1. the aqueous equilibrium [Cu(H2O)6]²⁺ + CHN4⁻ ⇌ [Cu(CHN4)(H2O)4]⁺ + 2 H2O, ligand, in any protonation state: tetrazolate: r2SCAN-D4/SMD//B3LYP-D4 with 12 explicit outer waters (remark: the same calculation in ωB97M-V/SMD missed its lab check; the method's mean absolute error on like measurements is 1.9 log units) log10 of the binding constant at 25 °C 5.8
2. the aqueous equilibrium [Co(H2O)6]²⁺ + C5H10NO2S⁻ ⇌ [Co(C5H10NO2S)(H2O)3]⁺ + 3 H2O, ligand, in any protonation state: L-methioninate: LC-ωPBE-D3(BJ)/SMD//B3LYP-D4 with no outer waters (remark: the same calculation in ωB97M-V/SMD missed its lab check; the method's mean absolute error on like measurements is 8.8 log units) log10 of the binding constant at 25 °C 19.6
3. ligand substitution reaction of [Ba(H$_{2}$O)$_{9}$]²⁺ with C$_{6}$H$_{5}$O$_{7}$³⁻ that produces [Ba(C$_{6}$H$_{5}$O$_{7}$)(H$_{2}$O)$_{5}$]⁻ and 4 H$_{2}$O in aqueous medium, ligand, in any protonation state: citrate: ωB97M-V/SMD//B3LYP-D4 with 12 explicit outer waters (remark: this method missed its lab check; the method's mean absolute error on like measurements is 1.8 log units) log10 of the binding constant at 25 °C 2.8, standard Gibbs energy of reaction at 25 °C -16.2 kJ/mol
4. displacement of 2 H$_{2}$O from aqueous [Al(H$_{2}$O)$_{6}$]³⁺ by one C$_{3}$H$_{6}$NO$_{3}$⁻ anion to form [Al(C$_{3}$H$_{6}$NO$_{3}$)(H$_{2}$O)$_{4}$]²⁺, ligand, in any protonation state: L-serinate: ωB97M-V/C-PCM//B3LYP-D4 with no outer waters (remark: the same calculation in ωB97M-V/SMD missed its lab check) log10 of the binding constant at 25 °C 27.3
5. [Ru(H$_{2}$O)$_{6}$]²⁺ + C$_{3}$H$_{3}$N$_{2}$⁻ = [Ru(C$_{3}$H$_{4}$N$_{2}$)(OH)(H$_{2}$O)$_{4}$]⁺ + H$_{2}$O (aqueous), ligand, in any protonation state: imidazole: r2SCAN-D4/SMD//B3LYP-D4 with 12 explicit outer waters (remark: the same calculation in ωB97M-V/SMD missed its lab check; the method's mean absolute error on like measurements is 1.9 log units; a structure keeps a stray imaginary mode) log10 of the binding constant at 25 °C 21.1
6. displacement of H$_{2}$O from [In(H$_{2}$O)$_{6}$]³⁺ by C$_{2}$H$_{6}$O$_{2}$ to form [In(C$_{2}$H$_{6}$O$_{2}$)(H$_{2}$O)$_{5}$]³⁺ in aqueous solution, ligand, in any protonation state: ethylene glycol: ωB97M-V/SMD//B3LYP-D4 with 12 explicit outer waters plus a DLPNO-CCSD(T) correction found without them (remark: the same calculation in ωB97M-V/SMD missed its lab check; the method's mean absolute error on like measurements is 2.3 log units; a species may have a lower form) log10 of the binding constant at 25 °C -0.9
7. reaction [Co(H$_{2}$O)$_{6}$]²⁺ + C$_{2}$H$_{7}$NO ⇌ [Co(C$_{2}$H$_{7}$NO)(H$_{2}$O)$_{4}$]²⁺ + 2 H$_{2}$O in aqueous solution, ligand, in any protonation state: ethanolamine: r2SCAN-D4/SMD//B3LYP-D4 with 12 explicit outer waters (remark: the same calculation in ωB97M-V/SMD missed its lab check; the method's mean absolute error on like measurements is 1.9 log units) log10 of the binding constant at 25 °C 4.0
8. reaction [TiF(H$_{2}$O)$_{5}$]³⁺ + F⁻ ⇌ [TiF$_{2}$(H$_{2}$O)$_{4}$]²⁺ + H$_{2}$O in aqueous solution: LC-ωPBE-D3(BJ)/SMD//B3LYP-D4 with no outer waters (remark: the same calculation in ωB97M-V/SMD missed its lab check; the method's mean absolute error on like measurements is 8.8 log units) log10 of the binding constant at 25 °C 34.9
9. aqueous equilibrium [Bi(NH3)3(H2O)3]³⁺ + NH3 + H2O ⇌ [Bi(NH3)4(H2O)4]³⁺: ωB97M-V/SMD//B3LYP-D4 with 12 explicit outer waters (remark: this method missed its lab check; the method's mean absolute error on like measurements is 1.8 log units) log10 of the binding constant at 25 °C 6.1, standard Gibbs energy of reaction at 25 °C -34.8 kJ/mol
10. stepwise complex formation equilibrium [AuBr$_{3}$(H$_{2}$O)] + Br⁻ ⇌ [AuBr$_{4}$]⁻ + H$_{2}$O in aqueous medium: ωB97M-V/SMD//B3LYP-D4 with 12 explicit outer waters plus a DLPNO-CCSD(T) correction found without them (remark: the same calculation in ωB97M-V/SMD missed its lab check; the method's mean absolute error on like measurements is 2.3 log units) log10 of the binding constant at 25 °C 8.0
11. the aqueous equilibrium [Cu(H2O)6]²⁺ + NO3⁻ ⇌ [Cu(NO3)(H2O)5]⁺ + H2O, ligand, in any protonation state: nitrate: ωB97M-V/SMD//B3LYP-D4 with 12 explicit outer waters (remark: this method missed its lab check; the method's mean absolute error on like measurements is 1.8 log units) log10 of the binding constant at 25 °C 0.7, standard Gibbs energy of reaction at 25 °C -3.9 kJ/mol
12. aqueous equilibrium [GaCl4]⁻ + Cl⁻ ⇌ [GaCl5]²⁻: LC-ωPBE-D3(BJ)/SMD//B3LYP-D4 with no outer waters (remark: the same calculation in ωB97M-V/SMD missed its lab check; the method's mean absolute error on like measurements is 8.8 log units) log10 of the binding constant at 25 °C -8.9
13. aqueous complex formation ([Cu(H$_{2}$O)$_{6}$]^2+ + C$_{6}$H$_{4}$O$_{2}$^2- = [Cu(C$_{6}$H$_{4}$O$_{2}$)(H$_{2}$O)$_{2}$] + 4 H$_{2}$O), ligand, in any protonation state: catecholate: r2SCAN-D4/SMD//B3LYP-D4 with no outer waters (remark: the same calculation in ωB97M-V/SMD missed its lab check; the method's mean absolute error on like measurements is 8.8 log units; a ligand is largely a radical, so the oxidation state is only formal) log10 of the binding constant at 25 °C 30.9
14. reaction [CdF$_{2}$(H$_{2}$O)$_{4}$] + F⁻ ⇌ [CdF$_{3}$(H$_{2}$O)$_{2}$]⁻ + 2 H$_{2}$O in aqueous solution: LC-ωPBE-D3(BJ)/SMD//B3LYP-D4 with no outer waters (remark: the same calculation in ωB97M-V/SMD missed its lab check; the method's mean absolute error on like measurements is 8.8 log units) log10 of the binding constant at 25 °C 10.1
15. [Mn(H$_{2}$O)$_{6}$]²⁺ + H$_{2}$PO$_{4}$⁻ = [Mn(H$_{2}$PO$_{4}$)(H$_{2}$O)$_{5}$]⁺ + H$_{2}$O (aqueous), ligand, in any protonation state: phosphate: ωB97M-V/SMD//B3LYP-D4 with 12 explicit outer waters (remark: this method missed its lab check; the method's mean absolute error on like measurements is 1.8 log units) log10 of the binding constant at 25 °C 2.1, standard Gibbs energy of reaction at 25 °C -12.0 kJ/mol
16. aqueous equilibrium [Ag(CN)3]²⁻ + CN⁻ ⇌ [Ag(CN)4]³⁻, ligand, in any protonation state: cyanide: ωB97M-V/SMD//B3LYP-D4 with 12 explicit outer waters (remark: this method missed its lab check; the method's mean absolute error on like measurements is 1.8 log units) log10 of the binding constant at 25 °C -2.1, standard Gibbs energy of reaction at 25 °C 12.2 kJ/mol
17. reaction [CdF$_{3}$(H$_{2}$O)$_{3}$]⁻ + F⁻ ⇌ [CdF$_{4}$(H$_{2}$O)$_{2}$]²⁻ + H$_{2}$O in aqueous solution: r2SCAN-D4/SMD//B3LYP-D4 with 12 explicit outer waters (remark: the same calculation in ωB97M-V/SMD missed its lab check; the method's mean absolute error on like measurements is 1.9 log units) log10 of the binding constant at 25 °C -3.1
18. ligand exchange reaction [Ga(H$_{2}$O)$_{6}$]³⁺ + H$_{2}$NSO$_{3}$⁻ → [Ga(H$_{2}$NSO$_{3}$)(H$_{2}$O)$_{5}$]²⁺ + H$_{2}$O in water, ligand, in any protonation state: sulfamate: r2SCAN-D4/SMD//B3LYP-D4 with 12 explicit outer waters (remark: the same calculation in ωB97M-V/SMD missed its lab check; the method's mean absolute error on like measurements is 1.9 log units) log10 of the binding constant at 25 °C -0.6
19. [Co(H$_{2}$O)$_{6}$]²⁺ + SO$_{4}$²⁻ = [Co(SO$_{4}$)(H$_{2}$O)$_{5}$] + H$_{2}$O (aqueous), ligand, in any protonation state: sulfate: LC-ωPBE-D3(BJ)/SMD//B3LYP-D4 with no outer waters (remark: the same calculation in ωB97M-V/SMD missed its lab check; the method's mean absolute error on like measurements is 8.8 log units) log10 of the binding constant at 25 °C 10.3
20. [Au(H$_{2}$O)$_{2}$]+ + I- = [AuI(H$_{2}$O)] + H$_{2}$O (aqueous): DLPNO-CCSD(T)/CBS//B3LYP-D4 plus ωB97M-V/SMD solvation with no outer waters (remark: the same calculation in ωB97M-V/SMD missed its lab check; the method's mean absolute error on like measurements is 9.5 log units) log10 of the binding constant at 25 °C 21.5
21. substitution of C$_{2}$H$_{4}$N$_{4}$ for H$_{2}$O in aqueous [Co(H$_{2}$O)$_{6}$]²⁺ to form [Co(C$_{2}$H$_{4}$N$_{4}$)(H$_{2}$O)$_{5}$]²⁺, ligand, in any protonation state: 3-amino-1,2,4-triazole: ωB97M-V/SMD//B3LYP-D4 with 12 explicit outer waters (remark: this method missed its lab check; the method's mean absolute error on like measurements is 1.8 log units) log10 of the binding constant at 25 °C 4.8, standard Gibbs energy of reaction at 25 °C -27.6 kJ/mol
22. the aqueous equilibrium [Fe(H2O)6]³⁺ + H2NSO3⁻ ⇌ [Fe(H2NSO3)(H2O)5]²⁺ + H2O, ligand, in any protonation state: sulfamate: ωB97M-V/SMD//B3LYP-D4 with 12 explicit outer waters (remark: this method missed its lab check; the method's mean absolute error on like measurements is 1.8 log units) log10 of the binding constant at 25 °C -0.9, standard Gibbs energy of reaction at 25 °C 5.4 kJ/mol
23. substitution of NH$_{3}$ for H$_{2}$O in aqueous [Mn(NH$_{3}$)$_{4}$(H$_{2}$O)$_{2}$]²⁺ to form [Mn(NH$_{3}$)$_{5}$(H$_{2}$O)]²⁺: r2SCAN-D4/SMD//B3LYP-D4 with no outer waters (remark: the same calculation in ωB97M-V/SMD missed its lab check; the method's mean absolute error on like measurements is 8.8 log units) log10 of the binding constant at 25 °C 2.4
24. [Cu(H$_{2}$O)$_{6}$]²⁺ + C$_{4}$H$_{4}$O$_{4}$²⁻ = [Cu(C$_{4}$H$_{4}$O$_{4}$)(H$_{2}$O)$_{5}$] + H$_{2}$O (aqueous), ligand, in any protonation state: succinate: ωB97M-V/SMD//B3LYP-D4 with no outer waters (remark: this method missed its lab check; the method's mean absolute error on like measurements is 8.1 log units) log10 of the binding constant at 25 °C 15.1, standard Gibbs energy of reaction at 25 °C -86.4 kJ/mol